Calculated properties

Formula	Symmetry	Functional	Result
Au1 Ca3	#63	r2SCAN	interband ε2 (0.5 eV) 55; interband ε2 (0.75 eV) 39; interband ε2 (1 eV) 30; interband ε2 (1.25 eV) 16; interband ε2 (1.5 eV) 8.5; interband ε2 (2 eV) 7.2
Y2PtSe	Cmcm	r2SCAN	shear modulus 34.9 GPa; Young's modulus 92.6 GPa; Poisson ratio 0.33; density 8.03 g/cm³; hydrostatic bulk modulus 89.7 GPa; universal anisotropy index 1.5
Co2RuGa4	I4/mmm	r2SCAN	field gradient Vzz (Co) 1.95 ×10²¹ V/m²; field gradient's asymmetry (Co) 0.74; quadrupole coupling size (Co) 19.8 MHz; highest NQR line (Co) 4.00 MHz; field gradient Vzz (Ru) -0.93 ×10²¹ V/m²; field gradient's asymmetry (Ru) 0.00
Mo1 O6 Rb2 Se1	#62	HSE06	computed least direct gap 4.52 eV; computed band gap with spin-orbit coupling 4.43 eV